Computed values

## La/Li-substituted SrZrO3 in the perovskite structure (1 Sr-site La and 1 Sr-site Li per 8 f.u.), cell relaxed to zero stress, most favorable configuration found, in space group Pm, pseudocubic coordinate system with a ≤ b ≤ c
GGA-PBEsol results
remark: not checked against measurements; includes local shifts around the defects
average Zr polar off-centering along a: 0.031 Å
average polar displacement of Zr along b: 0.000 Å
mean polar off-centring of zirconium along the c axis: 0.055 Å